DFT results

formula & symmetry & theory & remark & result \\
\hline
TaFe4Zn & F-43m & r²SCAN & - & elastic constant (C11) 282 GPa; elastic constant (C12) 125 GPa; elastic constant (C44) 111 GPa \\
AgErRaTe$_{3}$ & #63 & r2SCAN+rVV10 shifted to the HSE06 gap & 4f levels left out & theoretical onset above band gap 0.71 eV; onset of direct absorption at 10 per μm 3.03 eV; direct absorption at 589 nm 1.0 per μm; efficiency of an ideal solar cell 0.5 μm thick by direct absorption 15.8 % \\